First-principles data

Formula & Space group & Case & Theory & Remark & Substitution energy [eV] \\
\hline
AgPS & Pnma & Bi substituting for S, 1 in 8 & r2SCAN+D3(BJ) & doubtful: it includes the strain energy of another functional's geometry & 1.85 \\
monoclinic HfGe₃Si₂N₈ & C2/m & substitutional C impurity at the N site (next to 1 Ge, 1 Hf and 2 Si), 1 in 16 & LDA & doubtful: it includes the strain energy of another functional's geometry & 3.90 \\
monoclinic NiS₆F₂ & C2/m & substitutional Co impurity at the Ni site, 1 in 4 & rVV10 & not the ground state & 0.02 \\
monoclinic HfSn₃S₅Se₃ & Cm & substitutional Br impurity at the Se site (site 2 of 3), 1 in 6 & HSE06 & doubtful: it includes the strain energy of another functional's geometry & -0.12 \\
tetragonal NbCoAl & I4mm & substitutional vanadium impurity at the Nb site, 1 in 9 & PBEsol & - & 0.24 \\
triclinic Cd₅Zn₅S₈Te₂ & P1 & substitutional Tl impurity at the Cd site (site 5 of 5), 1 in 10 & LDA & doubtful: it includes the strain energy of another functional's geometry & 1.44 \\
D022 VPt3 & I4/mmm & Pd substituting for Pt (site 1 of 2), 1 in 24 & PBEsol & - & 0.07 \\
tetragonal Mg₄CuGa & I422 & substitutional Ag impurity at the Mg site, 1 in 16 & HSE06 & doubtful: it includes the strain energy of another functional's geometry & 0.04 \\
SnS2 & R-3m & Ta substituting for Sn (site 2 of 2), 1 in 12 & TM & doubtful: it includes the strain energy of another functional's geometry & -1.02 \\
rhombohedral Ti₆GaC & R3̄ & substitutional N impurity at the C site, 1 in 4 & PBEsol & - & -2.33 \\
rhombohedral Sb₄Te₃ & R3̄m & substitutional Zr impurity at the Sb site (6-fold site), 1 in 16 & PET-OMat-S (machine-learned potential) & - & -1.53 \\
trirutile MgBi₂O₆ & - & substitutional Ga impurity at the Mg site, 1 in 4 & PBEsol & - & 0.93 \\
tetragonal Hf₂MnPd₉ & P4/mmm & substitutional Sc impurity at the Hf site, 1 in 4 & PET-OMat-S (machine-learned potential) & - & 0.17 \\
Ti2FeRh5B2 & P4/mbm & Cu substituting for Rh (14-fold site), 1 in 20 & PBEsol & - & 1.17 \\
φ-AgIn₂ & - & substitutional As impurity at the In site, 1 in 16 & MS0 & doubtful: it includes the strain energy of another functional's geometry & 0.37 \\
EuFe2Si2 & I4/mmm & Mn substituting for Fe, 1 in 10 & PBEsol & - & 0.42 \\